Computed values

H-adsorbed GaN(10-10) (θ = 18.3 H/nm², initially adsorbate-free surface), surface area of 0.99 nm² per cell
functional: HSE06//r2SCAN+rVV10
remark: a rebuilt layer, which a real surface needn't reach
valence band maximum of the slab's upper half relative to vacuum: -7.30 eV
conduction band minimum of the slab's upper half relative to vacuum: -2.58 eV